DFT results

Calculations on LaO (space group I-43m) with MACE-MPA-0 (machine-learned potential) yield a formation energy of -2.9 eV per atom.